Calculated properties

* Ti6CN5 (P2/m, #10), Pb incorporated on the Ti sublattice (site 2 of 4), 1 in 12: DFT (PBEsol) (remark: doubtful: it includes the strain energy of another functional's geometry) substitution energy 9.31 eV
* ordered Hg0.5Zn0.5S (P3m1, #156), In incorporated on the Hg sublattice (site 1 of 2), 1 in 8: MACE-MPA-0+D3(BJ) (machine-learned potential) substitution energy -1.08 eV
* Ga2InN3 (R3, #146), As incorporated on the N sublattice (site 1 of 4), 1 in 12: DFT (r2SCAN) substitution energy 1.39 eV
* Hf6O (P-31c, #163), P incorporated on the O sublattice, 1 in 6: r2SCAN+rVV10 (remark: doubtful: it includes the strain energy of another functional's geometry) substitution energy 4.26 eV
* SnGe2 (P3m1, #156), Mn incorporated on the Sn sublattice (site 2 of 2), 1 in 8: DFT (PBEsol) substitution energy 1.57 eV
* CsHClF (Ima2, #46), O incorporated on the Cl sublattice, 1 in 8: r2SCAN+D4 (remark: doubtful: it includes the strain energy of another functional's geometry) substitution energy 2.21 eV
* SnPtTe4 (P2/m, #10), Ga incorporated on the Sn sublattice, 1 in 4: PBE+D3(BJ) substitution energy -0.11 eV
* rutile MgF2 (P42/mnm, #136), S incorporated on the F sublattice, under +1.5% of biaxial strain in the (001) plane, 1 in 16: DFT (PBE) substitution energy 6.90 eV
* ordered WSe1.5Te0.5 (P3m1, #156), Bi incorporated on the Te sublattice, 1 in 4: PET-OMat-S+D3(BJ) (machine-learned potential) substitution energy 1.08 eV
* TiC (P63/mmc, #194), P incorporated on the C sublattice, 1 in 16: DFT (PBE) (remark: doubtful) substitution energy 0.61 eV
* GeSi5 (P-3m1), C substituting for Ge, 1 in 6: DFT (PBE) substitution energy 1.12 eV
* SrGa2H2 (P-3m1, #164), Ba incorporated on the Sr sublattice, 1 in 8: rSCAN (remark: doubtful: it includes the strain energy of another functional's geometry) substitution energy -0.11 eV